Computed values

At the binary-encounter-Bethe (BEB) theory on G0W0 levels//ωB97X-D3(BJ) level, gaseous ReO2Cl2 (name: dichlorodioxorhenium) (remark: not checked against measurements) shows an electron-impact ionization rate coefficient (Maxwellian electrons, kT = 2 eV) of 2e-16 m³/s, an electron-impact ionization rate coefficient (Maxwellian electrons, kT = 3 eV) of 1.9e-15 m³/s, an electron-impact ionization rate coefficient (Maxwellian electrons, kT = 5 eV) of 1.5e-14 m³/s and an electron-impact ionization rate coefficient (Maxwellian electrons, kT = 10 eV) of 8.6e-14 m³/s.